{"compound": "Sm4NdN5", "space_group": "I4, tetragonal", "method": "r²SCAN", "average partial charge on neodymium by Bader partitioning [e]": 1.84, "average partial charge on samarium by Bader partitioning [e]": 1.85, "average partial charge on nitrogen by Bader partitioning [e]": -1.85}
{"compound": "CdPb5Te6", "space_group": "C2/m, monoclinic", "method": "r2SCAN+rVV10", "average partial charge on lead by Bader partitioning [e]": 0.76, "average partial charge on cadmium by Bader partitioning [e]": 0.70, "average partial charge on tellurium by Bader partitioning [e]": -0.75}